a-SiO2 (4.1 OH/nm²), band of the bend of OH bonded to Si (the highest in wavenumber of 3 such; one mode per cell) at the reacting site after the step (O)2Hf(NEtMe)2* + H2O → (O)2Hf(NEtMe)(OH)* + HNEtMe (earlier: Hf(NEtMe)4 binds at O-H and loses NEtMe as HNEtMe, then the grafted group loses NEtMe as HNEtMe to another O-H), 1.5 nm² cell by GGA-PBEsol (remark: such values missed their lab check in r2SCAN+rVV10; one small patch, and a learned potential made the glass; the product may have lower forms) -> harmonic frequency 1132 cm-1